Task: estimate the G0W0@ωB97X-D3(BJ)//ωB97X-D3(BJ) result for gaseous THF (name: tetrahydrofuran) (remark: not checked against measurements).
Answer: IE of occupied level 11, numbered from the top with degenerate levels merged 23.8 eV, IE of occupied level 12, numbered from the top with degenerate levels merged 25.0 eV and IE of occupied level 13, numbered from the top with degenerate levels merged 31.2 eV

Task: estimate the G0W0@ωB97X-D3(BJ)//ωB97X-D3(BJ) result for gaseous SiH3(OSiMe3) (name: (trimethylsiloxy)silane) (remark: not checked against measurements).
Answer: IE of occupied level 11, numbered from the top with degenerate levels merged 22.2 eV, IE of occupied level 12, numbered from the top with degenerate levels merged 23.1 eV and IE of occupied level 13, numbered from the top with degenerate levels merged 30.5 eV